Computed values

low-density a-InGaZnO₄ model with ρ = 5.24 g·cm⁻³, O atom (bonded to 2 Ga and 1 Zn; 3.33 Å from the defect) at interstitial H (charge +1; as a hydroxyl; nearest metals Ga at 2.4 Å, Zn at 2.7 Å, Zn at 2.9 Å, Zn at 2.9 Å and Ga at 3.1 Å); HSE06 on r2SCAN geometries (remark: such values missed their lab check; a learned potential made the glass); quadrupole coupling C_Q of ¹⁷O: -4.04 MHz
amorphous oxide with a metal composition of In:Ga:Zn = 1:3:6, O atom (bonded to 1 Ga and 2 Zn; 3.50 Å from the defect) at interstitial H (charge -1; as a hydroxyl; nearest metals Zn at 2.4 Å, Zn at 2.5 Å, Ga at 2.8 Å, Ga at 2.9 Å and Zn at 2.9 Å); HSE06 on r2SCAN geometries (remark: such values missed their lab check; a learned potential made the glass; it may ionize in a larger cell; metals trap two of the electrons, and in HSE06 such forms are almost never as stable as charge +1); quadrupole coupling C_Q of ¹⁷O: 5.22 MHz
amorphous indium gallium oxide with an atomic In:Ga ratio of 1:2, O atom (of a hydroxyl; neighbours In at 2.09 Å (which has 5 O), In at 2.15 Å (6 O); H at 0.977 Å; 0.98 Å from the defect) at an O vacancy holding two H (charge +2; as one H on metal and a hydroxyl; the missing O was bonded to 1 In and 2 Ga; nearest metals Ga at 1.8 Å, In at 2.1 Å, Ga at 2.2 Å, In at 3.3 Å and Ga at 3.6 Å); HSE06 on r2SCAN geometries (remark: such values missed their lab check; a learned potential made the glass; the structure isn't a minimum in HSE06; the sign means little, as η is near 1); quadrupole coupling C_Q of ¹⁷O: 6.43 MHz; field-gradient asymmetry η: 0.73
amorphous In-Ga-Zn oxide (In:Ga:Zn = 1:2:1), O atom (neighbours Ga at 1.85 Å (which has 4 O), Ga at 1.87 Å (4 O), Zn at 1.99 Å (3 O); 2.55 Å from the defect) at an O vacancy (charge 0; the missing O was bonded to 1 In, 2 Ga and 1 Zn; nearest metals In at 1.4 Å, Ga at 1.8 Å, Zn at 2.5 Å, Ga at 2.5 Å and Ga at 3.5 Å); HSE06 on r2SCAN geometries (remark: such values missed their lab check; a learned potential made the glass); quadrupole coupling C_Q of ¹⁷O: 6.18 MHz; field-gradient asymmetry η: 0.30